Task: estimate the HSE06 at r²SCAN's lattice result for a C interstitial defect paired with a substitutional Al impurity in silicon (charge -1, Cs symmetry, local vibrational mode: the highest of 3).
Answer: harmonic wavenumber for a supercell of 64 lattice sites with single-k-point sampling 1117 cm⁻¹

Q: What does PBEsol at r²SCAN's lattice give for a F substitutional on O paired with a F substitutional on O in quartz (silicon dioxide) [P3221, No. 154] (charge 0, C1 symmetry, local vibrational mode: the only one, mainly a stretch of Si-F, in a phonon gap) (remark: its lab check passed, but had no case like this; the structure may be metastable in r2SCAN)?
A: The harmonic vibrational frequency is 924 cm⁻¹.